DFT results

[r2SCAN+rVV10] CdCe2Sb4 (space group P-4m2, no. 115): volumetric mass density = 7.17 g/cm³, signed distance to the hull of all other phases (positive above) = 2 meV atom⁻¹, cohesive energy Ec = 3.88 eV/atom, DOS at the Fermi level = 0.54 per eV per atom
[r2SCAN] Nb2Zr (space group I4/mmm, no. 139), (101)-oriented surface: work function = 3.62 eV
[r2SCAN] AlFe3Ta3Si5 (space group Immm, no. 71): maximum local magnetic moment = 1.51 μB, magnetization = 0.00 T, absolute value of the spin polarization at EF = 0.00 %, energy advantage of parallel spin alignment over the best alternative arrangement = -15 meV per magnetic atom
[G0W0@r2SCAN (with r2SCAN's spin-orbit coupling added)] GaCs3Se3 (space group P21/c, no. 14): smallest direct bandgap in single-shot GW (G₀W₀) with spin–orbit effects = 4.05 eV, calculated minimum direct gap minus fundamental gap from G0W0 with spin-orbit coupling = 0.09 eV
[HSE06] Zr3GeO8 (space group I-42m) (remark: with a line 69% as strong at 549 cm⁻¹): position of the strongest Raman peak above 50 cm⁻¹ (HSE06) = 333 cm-1
[r2SCAN+rVV10] Ti3SiN (space group Cmcm, no. 63), (131)-oriented surface: surface energy σ = 2.53 J/m2
[r2SCAN] CdPd6Nb (space group P4/mmm, no. 123), (001)-oriented surface: surface energy σ = 1.35 J/m2
[r2SCAN+rVV10] Sn2Li2Se3 (space group C2/m, no. 12), (40-1)-oriented surface: surface energy σ = 0.39 J/m2
[an optimally tuned hybrid with spin-orbit coupling] BaCu2S2 (space group Pnma): calculated band gap Eg = 2.26 eV; vs experiment: band gap = 2.3 eV (α)
[r2SCAN] Ni7Mn (space group Fm-3m, no. 225): net transport spin polarization along the majority-spin direction = 39 %, minimum plasma frequency over all directions = 6.35 eV, intraband plasma frequency maximised over crystal directions = 6.35 eV, resistivity–mean free path product = 6.4 10⁻¹⁶ Ω m², ρλ along the best axis = 6.4 10⁻¹⁶ Ω m², product of bulk resistivity and mean free path along the least favourable axis = 6.4 10⁻¹⁶ Ω m²
[r2SCAN] ScPd3Zn2 (space group Cmmm): net magnetization = 0.00 μB per atom
[HSE06] In4S3 (space group Pnnm, no. 58): calculated band gap Eg = 1.03 eV